DFT results

1. the gas-phase dissociative ionization e⁻ + SiCpF → SiF + Cp⁺ + 2 e⁻: r2SCAN-D4//ωB97X-D3(BJ) (remark: not checked against measurements) thermochemical threshold at 0 K 11.40 eV
2. β-Si3N4 (P63/m), Mg_Si-Va_N, charge -2, spin 1/2, on the N site with 3 Si at a mean 1.73 Å, about Cs symmetry, nucleus: N with 3 Si at 1.72 to 1.78 Å, 1.78 Å from the atom with the most spin: DD-PBE0 on HSE06 geometries ¹⁴N isotropic hyperfine coupling constant 7.93 MHz, b(¹⁴N) in A∥ = a + 2b 0.62 MHz, ¹⁴N nuclear quadrupole coupling constant -2.37 MHz, net spin within the atom's Voronoi cell 0.011 electrons
3. GaAs, point defect As_i, charge-state-specific ground-state geometry: DFT-HSE06 lowest principal value of the elastic dipole tensor for q = +1, EF = E_VBM (positive = expansive) 9.3 eV, middle eigenvalue of the elastic dipole tensor, charge state +1, EF at the valence band maximum (positive for lattice expansion) 10.4 eV, P_max(q = +1, EF = E_VBM), largest eigenvalue of the elastic dipole tensor (positive = expansion) 21.2 eV
4. h-BN-like layered hexagonal AlN (layers held flat), film constrained in plane to the (0001) net of the wurtzite phase, equibiaxial strain -1%: HSE06 on r2SCAN+rVV10 geometries (remark: not checked against measurements) ΔE vs. wurtzite film 514.1 meV per formula unit
5. Cl2 adsorbed on bare monoclinic HfO2(-111), coverage 0.76 per nm², intact: HSE06-D3//r2SCAN+rVV10 (remark: not checked against measurements; at best metastable, as a reacted form is lower in r2SCAN+rVV10) E_slab+ads − E_slab − E_ads,free -0.66 eV
6. dissociative ionization of gaseous SiH3(SH) by electron impact to give SiH3 + SH⁺ + 2 e⁻: ωB97M-V//ωB97X-D3(BJ) (remark: not checked against measurements) thermochemical threshold at 0 K 14.15 eV
7. regular silicon-silicon bond near the interface of SiO2 on Si0.75Ge0.25(001) biaxially strained to match silicon, 1.6 Å into the Si0.75Ge0.25 from interface 1, total charge 0, reaction: among the atoms of Si-Si + H2O, a step that breaks Si-Si and O-H and forms Si-O, Si-H and Si-O: RPBE (remark: one path at one site in one model; a more direct path may be much lower; not checked against measurements) ΔETS vs. neutral site + H2O(g) 2.57 eV
8. TiN(111), with a full layer of O in the places of the next N, and H on one O in three, Cl atom (bonded to Ti; one of 4 alike) of intact adsorbed TiCl4, coverage 1.08 per nm²: PBEsol ΔSCF on r2SCAN+rVV10 geometries (remark: not checked against measurements; an idealized termination) Cl 2p3/2 binding energy plus the adsorbate-free surface's work function minus the 2p3/2 binding energy of Cl bonded to Ti in gaseous TiCl4 -4.50 eV